First-principles data

HISS gives substitutional Mg on an Hf site near the amorphous HfO2/amorphous InGaZn4O7 interface (5-coordinated site (all O) in amorphous HfO2, 0.7 Å away from interface 1) (remark: one site in one model; a metastable level in HSE06; involves a charge at which the stack's own anions bond to each other; the same calculation in HSE06 missed its lab check) a transition level above valence band of amorphous InGaZn4O7 (+1/0) of 1.68 eV and a transition level above valence band of amorphous InGaZn4O7 (0/-1) of 2.48 eV.